First-principles data

Q: What does DFT (r2SCAN) give for a Cd dopant on a Mg site (Cd(Mg)) in MgSe₈Zn₇ [F4̄3m] (ordered alloy)?
A: The r_min(Cd–Se), charge state q = 0 is 2.63 Å and the Cd off-site displacement, q = 0 is 0.02 Å.